Task: estimate the r2SCAN+rVV10 result for the (100) monoclinic NiTe3 surface (space group C2/m) (NSP calculation).
Answer: work function 4.76 eV

Q: What does r2SCAN+rVV10 give for tetragonal LiTlO2 (space group I41/amd)?
A: The volume is 11.8 Å³ per atom.

Task: estimate the DFT (r2SCAN) result for tetragonal ZnTi2O4 (space group P41212).
Answer: net moment 0.00 μB per atom

Q: What does DFT (r2SCAN) give for rhombohedral KLa12Sn2MoO24 (space group R-3)?
A: The bulk modulus is 117 GPa.

Task: estimate the r2SCAN+rVV10 result for the (101) surface of Ca4As2O (space group I-42d) (remark: may be polar).
Answer: surface energy 0.91 J/m²

Task: estimate the DFT (r2SCAN) result for monoclinic Cu3Al10Se17 (space group C2).
Answer: energy of formation -0.88 eV per atom

Task: estimate the DFT (r2SCAN) result for the (001) tetragonal Sr2NiO4 surface (space group I4/mmm).
Answer: work function 3.75 eV

Task: estimate the DFT (r2SCAN) result for the (110) surface of PtIr2O6 (space group P42/mnm).
Answer: work function 6.36 eV